Simulation summary

| Crystal | Symmetry | System | Method | Result |
|---|---|---|---|---|
| IrRh3 | Pm-3m, No. 221 | (111) surface plane, film 8.8 angstroms in thickness | HSE | work function 5.2 eV |
| Hf2TiS4Se2 | - | neutral point defect V_S (next to 3 Hf) in a sheet, cell size N_atoms = 27 | TPSS | ionization energy 5.2 eV |